First-principles data

interstitial H near the interface of amorphous SiO2 on β-Ga2O3(010), 2.1 Å into the β-Ga2O3 from interface 2, bonded to 1 O at charge +1, bonded to 1 O at charge -1 by r2SCAN (remark: one site in one model; one charge is only metastable; the H stays a proton, with its electrons on the stack's own atoms; the same calculation in HSE06 missed its lab check) → (+1/-1) trap energy level above the β-Ga₂O₃ valence band (ET − EV) 3.44 eV